formula, system, functional, remark, result
monoclinic hafnium(IV) oxide, "Sc–N complex (ScHf–NO), charge +1, spin 1/2, on the O site with 3 Hf at a mean 2.08 Å, about C1 symmetry, nucleus: O with 1 N at 1.39 Å, 2 Hf at 2.25 to 2.26 Å and 1 Sc at 2.26 Å, 1.39 Å from the atom with the most spin", r2SCAN on HSE06 geometries, -, ¹⁷O quadrupole coupling constant -11.8 MHz; spin density integrated over the atom's Voronoi cell 0.114 electrons
a-InGaZnO (In:Ga:Zn = 1:3:6), "Zn atom (with a share of the trapped electrons; neighbours O at 2.01, 2.04 and 2.08 Å; nearest metal Zn at 2.66 Å; 1.73 Å from the defect) at an O vacancy (charge 0; the missing O was bonded to 1 Ga and 3 Zn; nearest metals Zn at 1.7 Å, Zn at 1.7 Å, Zn at 1.9 Å, Ga at 2.1 Å and Ga at 3.3 Å)", HSE06 ΔSCF on r2SCAN geometries, not checked against measurements; a learned potential made the glass, "E_B(Zn 2p) − ⟨E_B(Zn 2p, defect-free film)⟩ -0.11 eV"